Computed values

According to r²SCAN, interstitial H next to a Mg substitutional on Hf in HZO [Pc, No. 7] (overall spin moment 1 μB when the defect charge is 0, 0 μB when it is -1, metastable arrangement when it is -1) (remark: one charge is never the lowest (negative U); such barriers missed their lab check, and real ones can be far lower) has a ΔEb for electron capture, q = 0 (classical, from potential energy curves along the configuration coordinate) of 1.72 eV.